First-principles data

Ni₂InO₄ (Fd-3m, #227), transition: Curie | r2SCAN linear response | mean-field Curie temperature by linear response 271 K | Curie-Weiss temperature by linear response 271 K | magnon bandwidth by linear response 133 meV | spin-wave stiffness by linear response 274 meV Å²